tetragonal zircon BiVO4 (I41/amd), +2.25% uniaxial strain along [001], other dimensions held by HSEsol → computed bandgap energy 3.86 eV